DFT results

Au4 Cu1 (space group R-3m) was studied in r2SCAN, where its volumetric mass density equals 17.15 g cm⁻³, its formation energy with respect to competing phases equals 28 meV per atom, its energy of cohesion equals 3.52 eV atom⁻¹ and its density of states at the Fermi energy equals 0.28 per eV per atom.
The (010) face of Cs1 Cu1 Hf1 S3 (space group Cmcm) (slab: large) was studied in the study of adsorption in HSE06+D4 (starting from r2SCAN+rVV10's structures), where its CO adsorption energy (HSE06+D4) equals -0.31 eV.
Within r2SCAN, Au1 In1 (space group Fm-3m) is found to have a volumetric mass density of 11.32 g cm⁻³, an energy of cohesion of 3.11 eV atom⁻¹ and a density of states at the Fermi energy of 0.33 per eV per atom.
The (011) surface of Mg8Cd8Sn16P31N (space group P1) was studied in r2SCAN, where its surface energy γ equals 0.77 J m⁻².
Ho2Ac(OH)9 (space group P63/m) was studied in HSE06, where its average volume per atom equals 9.4 Å^3/atom.
Within HSE06, Ge1 O10 Sr4 Ti2 (space group I4/mmm) is found to have a formation energy per atom of -2.94 eV atom⁻¹.
Cr1 Rb1 Te2 (space group R-3m) was studied in r2SCANh, where its formation energy per atom equals -0.86 eV atom⁻¹.
Within r2SCAN, Na1 Te2 (space group I4/mcm) is found to have a G-modulus of 12.6 GPa and a tensile modulus of 32.6 GPa.
Within LAK, Al2 Be11 P24 Si11 (space group C2) is found to have an average volume per atom of 17.3 Å^3/atom.
A neutral Mo vacancy in VMoO5 (space group P4/n) was studied in r2SCAN+rVV10, where its change in total supercell magnetisation on introducing a vacancy equals 0.00 μ_B.
Within RPBE, the (105) face of Al4 Fe5 Si1 (space group P4/mmm) is found to have a ΔE_ads of undissociated N2 at the RPBE level of -0.39 eV.
Within r2SCAN, H_i in Ca6 Cu22 Li1 (space group Fm-3m) (remark: in a cell of 29 atoms) is found to have a binding energy (BE) of one additional H atom of 1.01 eV and an excess volume of the cell with one added H atom over the pristine cell of -6.4 Å3.